tetragonal P42/nmc Hf$_{0.5}$Zr$_{0.5}$O$_{2}$ with Ti substituting 6.25% of the cations, film constrained in plane to the (111) net of the polar phase, biaxially strained by -1%, own lowest-energy orientation, alloy modeled by one Hf$_{15}$Zr$_{15}$Ti$_{2}$O$_{64}$ SQS; HSE06 on r2SCAN+rVV10 geometries (remark: not checked against measurements; the tetragonal cell is distorted, and is tetragonal only on average); highest occupied level relative to that of the polar Pca2_1 film, aligned at the anions: -0.15 eV; E$_{CBM}$ − E$_{CBM}$(polar Pca21 film), aligned at the anions: 0.27 eV